ζ-niobia, Co at the Nb position (Co_Nb) by HSE06 -> nearest-neighbour Co–O distance, charge state -2 1.77 angstrom, displacement of Co from the lattice site in charge state -2 0.10 angstrom, nearest-neighbour Co–O distance, charge state -3 1.99 angstrom, displacement of Co from the lattice site in charge state -3 0.15 angstrom
HfZrO4 (HZO) in P-1, Co at the Hf position (Co_Hf), an ordered alloy by r²SCAN (remark: this charge state isn't settled) -> nearest-neighbour Co–O distance, charge state +3 1.67 angstrom, displacement of Co from the lattice site in charge state +3 0.62 angstrom, nearest-neighbour Co–O distance, charge state +2 1.72 angstrom, displacement of Co from the lattice site in charge state +2 0.61 angstrom
monoclinic gallia, Co at the Ga position (Co_Ga), on the 4i site with 6 O neighbours at a mean 2.00 Å by HSE06 -> nearest-neighbour Co–O distance, charge state +1 1.83 angstrom, displacement of Co from the lattice site in charge state +1 0.06 angstrom, nearest-neighbour Co–O distance, charge state 0 1.92 angstrom, displacement of Co from the lattice site in charge state 0 0.09 angstrom, nearest-neighbour Co–O distance, charge state -1 2.00 angstrom, displacement of Co from the lattice site in charge state -1 0.01 angstrom